r2SCAN+rVV10 run on barium bismuth antimonide BaBi2Sb (P4/mmm, #123) finished: worst-axis resistivity scaling figure of merit ρ0 × λ = 13.8 ×10⁻¹⁶ Ω m²
r²SCAN run on palladium platinum boride PdPtB (Pmn2_1, #31) finished: worst-axis resistivity scaling figure of merit ρ0 × λ = 22.3 ×10⁻¹⁶ Ω m²
r²SCAN run on intermetallic YMnIr (Imma, #74) finished: worst-axis resistivity scaling figure of merit ρ0 × λ = 16.5 ×10⁻¹⁶ Ω m²
r²SCAN run on intermetallic Ti4Mo3Ir (Pmmm, #47) finished: worst-axis resistivity scaling figure of merit ρ0 × λ = 10.1 ×10⁻¹⁶ Ω m²
r²SCAN run on intermetallic IrAl5 (I4/mcm, #140) finished: worst-axis resistivity scaling figure of merit ρ0 × λ = 40.5 ×10⁻¹⁶ Ω m²
r²SCAN run on intermetallic TiCo4Ga3 (I4/mmm, #139) finished: worst-axis resistivity scaling figure of merit ρ0 × λ = 236 ×10⁻¹⁶ Ω m²
r²SCAN run on intermetallic Ba2CdGa7 (P-4m2, #115) finished: worst-axis resistivity scaling figure of merit ρ0 × λ = 45.3 ×10⁻¹⁶ Ω m²
r²SCAN run on trimanganese carbide (Mn3C) (Cmcm, #63) finished: worst-axis resistivity scaling figure of merit ρ0 × λ = 21.9 ×10⁻¹⁶ Ω m², spin polarization of the current = 39 %